DFT results

Formula & Space group & Functional & Remark & E_f [eV atom⁻¹] \\
\hline
SrAuAs & I4₁md & PET-OMAD-S (machine-learned potential) & - & -0.88 \\
Nb₃VCr₂Co₂ & I4mm & LDA & doubtful: it includes the strain energy of another functional's geometry & -0.01 \\
Mg₃Au₂In & Pmc2₁ & PET-MAD-S 1.6 (machine-learned potential) & - & -0.46 \\
Cr₄Ru & I4/m & r2SCAN & doubtful: the reference from which the result counts may be unsound & 0.27 \\
RhAgTe₄ & P2/m & SevenNet-0 (machine-learned potential) & - & -0.25 \\
Sc₃HfO₆ & P2₁/m & MACE-MPA-0 (machine-learned potential) & - & -3.53 \\
ordered BaMo₀.₅W₀.₅O₃ & Fm3̄m & LAK & - & -2.74 \\
Nb₃Ge & Cmcm & PBEsol & - & -0.29 \\